{"formula": "HfTi2GeO8", "sg": "Pm", "xc": "DFT (PBEsol)", "avg. distance from Ti to its 5 NNs [Å]": 1.901, "avg. distance from Ge to its 5 NNs [Å]": 1.853}
{"formula": "Ti3VO8", "sg": "Cm", "xc": "r2SCAN meta-GGA", "avg. distance from Ti to its 5 NNs [Å]": 1.931}
{"formula": "Pb3ZrTi2O9", "sg": "Pm", "xc": "DFT (PBEsol)", "avg. distance from Ti to its 5 NNs [Å]": 1.941}
{"formula": "Hf2TiVO8", "sg": "Cm", "xc": "DFT (PBE)", "avg. distance from Ti to its 5 NNs [Å]": 1.981, "avg. distance from Hf to its 5 NNs [Å]": 2.050}
{"formula": "HfTiGe2O8", "sg": "Pm", "xc": "DFT (PBEsol)", "avg. distance from Ti to its 5 NNs [Å]": 1.898, "avg. distance from Ge to its 5 NNs [Å]": 1.854}
{"formula": "ordered PbBiFeZr0.5Ti0.5O6", "sg": "C2", "xc": "r2SCAN meta-GGA", "remark": "not the ground state", "avg. distance from Ti to its 5 NNs [Å]": 1.928, "avg. distance from Zr to its 5 NNs [Å]": 2.046}